Simulation summary

| Compound | Space group | Method | Mean atomic volume [Å3/atom] |
|---|---|---|---|
| Ta₂Al₃Si | Fmmm, No. 69 | DFT (PBEsol) | 20 |